DFT results

With MS1, we obtain for VMo3 (No. 63) a calculated energy band gap of 0.0 eV.

With revPBE0, we obtain for IrCs4S4 (No. 12) (-1.5% uniaxial strain along [100]) (remark: not the ground state) a calculated energy band gap of 1.7 eV.

Calculations on CdTl2MgF6 (No. 123) (at 3 GPa) with HSE06 yield a calculated energy band gap of 5.0 eV.

Calculations on Na6Cs3SbAs2O12 (No. 23) with HSE06 yield a calculated energy band gap of 4.6 eV.